Calculated properties

HSE06 hybrid DFT run on N on O's site near the interface of amorphous Al2O3 on ZnO(11-20), 2.3 Å into the ZnO from interface 1 (remark: one site in one model; this method missed its lab check) finished: (+3/+2) charge transition level above the VBM of ZnO = 0.51 eV, (+2/0) charge transition level above the VBM of ZnO = 1.41 eV, (0/-1) charge transition level above the VBM of ZnO = 1.56 eV